DFT results

Formula & Case & Method & Remark & Result \\
\hline
amorphous mixed oxide of indium, gallium and zinc in the atomic proportions 1:3:6 & Ga atom (bonded to 4 O; 2.77 Å from the defect) at an O vacancy (charge +2; the missing O was bonded to 1 Ga and 3 Zn; nearest metals Zn at 1.9 Å, Zn at 2.4 Å, Ga at 2.8 Å, Zn at 3.0 Å and Zn at 3.1 Å) & LAK on r2SCAN geometries & such values missed their lab check; a learned potential made the glass; the sign means little, as η is near 1 & nuclear quadrupole coupling constant C_Q of ⁷¹Ga -10.4 MHz \\
unsupported 6-cation-layer HfO2 (100) slab cleaved from the centrosymmetric orthorhombic Pbcn phase & reference cell for hkl: 4.9 × 5.7 × 5.2 Å, adsorbate loading per face: 2 H2O per 30 Å² & HSE06 on r2SCAN+rVV10 geometries & not checked against measurements & formation energy relative to monoclinic P21/c bulk and gas-phase H2O at 0 K 62.5 meV per cation; E(parent bulk) − E(monoclinic P21/c bulk) 65.5 meV per cation \\
Pt on Pd's site in amorphous Pd78Cu6Si16 & mean over sites & RPBE on r2SCAN geometries & the same calculation in r2SCAN missed its lab check; a learned potential made the glass; some hops end in hardly any well; sites were chosen for an easy hop of the host's atom & vacancy-hop activation energy relative to Pd self-diffusion (migration barrier difference minus binding energy) 0.11 eV \\
elementary step N2H4* → 2NH2* on the Mo(111) surface & - & optB88-vdW//rev-vdW-DF2 & not checked against measurements & reaction energy with each species adsorbed separately -2.92 eV \\